## YHf2Zr3N6 in P-1, neutral N_i, 36-atom supercell
HSE06 results
average DOS within approximately ±0.4 eV of the Fermi level: 0.217 states/eV per atom

## VRuAg2 in P4/nmm
PBEsol results
average DOS within approximately ±0.4 eV of the Fermi level: 0.523 states/eV per atom

## Ba4Ag2Ga in R-3m, Pt substituting for Ag, 1 in 8
r2SCAN+SOC results
average DOS within approximately ±0.4 eV of the Fermi level: 0.752 states/eV per atom

## Mg3YZn3 in P63/m
SOGGA results
average DOS within approximately ±0.4 eV of the Fermi level: 0.386 states/eV per atom

## BaAu3Ge in C2/m
r2SCAN results
average DOS within approximately ±0.4 eV of the Fermi level: 0.362 states/eV per atom

## Hf2RhAu3 in P4mm, Zr substituting for Hf (next to 6 Au and 4 Rh), 1 in 8
r2SCAN results
average DOS within approximately ±0.4 eV of the Fermi level: 0.415 states/eV per atom

## ScAuIn5 in P4/mmm
PBEsol results
average DOS within approximately ±0.4 eV of the Fermi level: 0.451 states/eV per atom

## Ta2Pd in Fmmm, neutral Ta_Pd, 27-atom supercell
HSE06 results
average DOS within approximately ±0.4 eV of the Fermi level: 0.663 states/eV per atom

## SrIr2Ge2 in I4/mmm
r2SCAN+SOC results
average DOS within approximately ±0.4 eV of the Fermi level: 0.265 states/eV per atom

## Y6PSe3S2 in C2/m
BEEF-vdW results
average DOS within approximately ±0.4 eV of the Fermi level: 0.387 states/eV per atom

## ordered SnS1.25Te0.75 in Pm
r2SCAN results
average DOS within approximately ±0.4 eV of the Fermi level: 0.130 states/eV per atom

## Nb2SSe3 in P-6m2, neutral S vacancy, 36-atom cell
HSEsol results
average DOS within approximately ±0.4 eV of the Fermi level: 0.531 states/eV per atom